Simulation summary

Formula  Functional  Remark  Rate per path of descending the step by a hop (25 °C) [s⁻¹]  Rate per path of descending the step by a hop (100 °C) [s⁻¹]  Rate per path of descending the step by a hop (250 °C) [s⁻¹]  Rate per path of descending the step by a hop (400 °C) [s⁻¹]
lone Mg adatom on stepped Hf(0001) at the B step (triangular microfacet)  transition-state theory on r2SCAN+rVV10 with PBEsol's prefactor  this method missed its lab check on barriers; the slab's magnetism may be an artefact  0.070  39  53000  2.9e+06
lone Cu adatom on stepped Mg(0001) at the B step (triangular microfacet)  transition-state theory on r2SCAN+rVV10  this method missed its lab check on barriers; the adatom is metastable, as it's lower once it enters or rearranges the surface  390000  9.1e+06  3.3e+08  2.4e+09
single cobalt adatom at an A-type step, with its square microfacet, on Rh(111)  transition-state theory on PBEsol  the same calculation in r2SCAN+rVV10 missed its lab check on barriers  310  31000  6.1e+06  1.1e+08
a single Zr adatom at a close-packed step of Ta(110)  transition-state theory on PBEsol  the same calculation in r2SCAN+rVV10 missed its lab check on barriers  3.3e-15  8.2e-10  0.0011  2.9
lone In adatom on stepped Pd(111) at the B step (triangular microfacet)  transition-state theory on PBEsol  the same calculation in r2SCAN+rVV10 missed its lab check on barriers; the program warned about an electronic state  160000  4e+06  1.6e+08  1.2e+09
single tungsten adatom at an A-type step, with its square microfacet, on Re(0001)  transition-state theory on r2SCAN+rVV10  this method missed its lab check on barriers  8.3e-13  7.2e-08  0.030  40
single zinc adatom at an A-type step, with its square microfacet, on Al(111)  transition-state theory on PBEsol with r2SCAN+rVV10's prefactor  the same calculation in r2SCAN+rVV10 missed its lab check on barriers  1.9e+09  7.4e+09  3.6e+10  8.8e+10
single iridium adatom at an A-type step, with its square microfacet, on Os(0001)  transition-state theory on RPBE with r2SCAN+rVV10's prefactor  the same calculation in r2SCAN+rVV10 missed its lab check on barriers  110  13000  3.1e+06  6.4e+07
a single Fe adatom at a B step (with a triangular microfacet) of Pt(111)  transition-state theory on r2SCAN+rVV10 with PBEsol's prefactor  this method missed its lab check on barriers; the slab's magnetism may be an artefact  14  2600  1e+06  2.8e+07
a single Ta adatom at an A step (with a square microfacet) of Cu(111)  transition-state theory on r2SCAN+rVV10  this method missed its lab check on barriers; the adatom is metastable, as it's lower once it enters or rearranges the surface; functionals disagree on its spin  1.5e-06  0.0068  100  20000
single tin adatom at an A-type step, with its square microfacet, on Ru(0001)  transition-state theory on RPBE with PBEsol's prefactor  the same calculation in r2SCAN+rVV10 missed its lab check on barriers  6.5e+07  4.6e+08  4.3e+09  1.5e+10